DFT results

Within r²SCAN on r²SCAN+rVV10 geometries, a vacancy of O at the 180° domain wall on (010) in polar orthorhombic (Pca21) Hf0.5Zr0.5O2 (with the tetragonal pattern kept and the polar layers in register, cations ordered in planes that alternate along c, charge +1, defect at (0.25, 0.75, 0.25) of the non-polar parent's cell, 3-fold O site, one defect per 53 Å² of wall, wall moving with oxygen staying in its cation tetrahedron) (remark: not checked against measurements) is found to have a DW migration barrier, defect-free, same wall area of 0.158 eV.
D022 Al3Nb (I4/mmm) was studied in r²SCAN + Boltzmann transport with electron-phonon scattering (remark: this method missed its lab check on Hall coefficients for a constant mean free path; the functionals disagree on the Hall coefficient's sign), where its 295 K ordinary Hall coeff. (low field, B along a, − for electrons, + for holes) equals -59.5 ×10⁻¹⁰ m³/C, its low-field ordinary Hall coefficient RH at 295 K for B ∥ c equals 110 ×10⁻¹⁰ m³/C and its direction-averaged initial slope dρ_H/dB of the ordinary Hall resistivity at 295 K (negative if electron-like) equals -2.99 ×10⁻¹⁰ m³/C.
cubic ReO3 (Pm-3m) (r2SCAN structure) was studied in PBEsol, where its vF (Fermi-surface average) equals 8.99 ×10⁵ m/s.
the elementary step (CH₃)₃CNH₂* + * → CH₃C(CH₂)(CH₃)NH₂* + H* on Ru(0001) was studied in RPBE//rev-vdW-DF2, where its activation barrier relative to the adsorbed reactant equals 0.85 eV and its apparent activation barrier, referenced to the gas-phase reactant equals 0.54 eV.